[WC] Al3Ru4B2 (P4/mmm): density of states within about 0.4 eV of the Fermi level = 0.288 states/eV per atom
[HSEsol] In3Rh2Hf3 (P31m): density of states within about 0.4 eV of the Fermi level = 0.330 states/eV per atom
[DFT (r2SCAN)] GaPd5Y (P4/mmm), neutral point defect Ga(i), 28 atoms/cell: density of states within about 0.4 eV of the Fermi level = 0.210 states/eV per atom
[DFT (LDA)] CuZrSc4 (P4/mmm): density of states within about 0.4 eV of the Fermi level = 1.404 states/eV per atom